DFT results

## tantalum atom replacing rhodium at the Σ3 [1-10](111) symmetric tilt grain boundary in RhAl of CsCl type, one solute atom per 0.61 nm²
DFT (PBEsol) results
remark: not checked against measurements
minimum segregation energy over all sites, relative to a substitutional site in bulk RhAl (negative if bound): -1.74 eV